Calculated properties

According to r2SCAN+U, for its lowest face, TlMoF4 [C2/c, #15] has a specific surface energy of 0.26 J/m2 and an E_vac − E_VBM for this surface of 5.22 eV.
At the r2SCAN meta-GGA level, MoNi8 [I4/mmm, #139] shows a density ρ of 9.55 g/cm^3, a formation energy ΔEcp relative to the most competing phases of 28 meV atom⁻¹, an atomization energy per atom of 4.76 eV per atom and an electronic density of states at the Fermi level N(EF) of 1.07 per eV per atom.
At the r2SCAN meta-GGA level, CuInSeS(1 0 1) surface [I2_12_12_1, #24] shows a surface energy of 0.5 J/m2.
At the r2SCAN meta-GGA level, Ho2NiAl8(1 1 2) surface [P4/mmm, #123] (no spin) shows a surface energy of 1.3 J/m2.
At the HSE06 with spin-orbit coupling level, Ag7CuCd4Si4S16 [I-4, #82] shows a Rashba contribution to the spin texture at the conduction band edge (HSE06) of 0.00 %, a HSE06 VBM valley splitting of 0.000 meV and a difference between the minimum direct gap and the fundamental gap (HSE06+SOC) of 0.00 eV.
At the r2SCAN meta-GGA level, scheelite-type GdAsO4 shows a G of 71 GPa and a modulus of elasticity of 184 GPa.
According to r2SCAN meta-GGA, the dilute limit of V doping in VAg20Au15 [Pmm2, #25] (remark: with the V on Ag) has an impurity solution enthalpy of 0.40 eV, a dopant solution enthalpy ΔH_sol at the solid solubility limit of 0.68 eV, a volume change per dopant atom of -1.0 Å³ and a solute-vacancy binding energy of 0.00 eV.
At the r2SCAN (on a learned potential's structures, which DFT didn't relax again where its forces were small, with any size correction from that potential's own relaxations) level, SrZn2O3 [Immm] shows a hydrogen interstitial migration energy for three-dimensional diffusion of 1.033 eV.